Calculated properties

| Crystal | Theory | Remark | log10(D_app [m²/s]) |
|---|---|---|---|
| H in a dilute Rh–Ir alloy (10 ppm Ir) subjected to +1 GPa at 135 °C | PBE with harmonic transition-state theory and trapping | positive pressure is hydrostatic tension | -12.20 |